First-principles data

Crystal & Method & Remark & AF thermal conductivity at 600 K [W/m-K] \\
\hline
amorphous Zn$_{16.6}$Sn$_{9.5}$Al$_{8.7}$In$_{6.6}$O$_{58.6}$ & r2SCAN+rVV10 & a learned potential made the glass; this method failed its lab check; its conductivities tend to be low & 0.918 \\
amorphous Hf$_{25.3}$Si$_{6.2}$Mg$_{2.7}$O$_{65.8}$ & r2SCAN+rVV10 & a learned potential made the glass; this method failed its lab check; its conductivities tend to be low & 0.869 \\
amorphous Al39Si31Hf21Zr9 oxynitride with 50% N & r2SCAN+rVV10 & a learned potential made the glass; this method failed its lab check; its conductivities tend to be low & 1.13 \\
amorphous In$_{35.1}$Zn$_{6.2}$O$_{58.8}$ & r2SCAN+rVV10 & a learned potential made the glass; this method failed its lab check; its conductivities tend to be low & 0.874 \\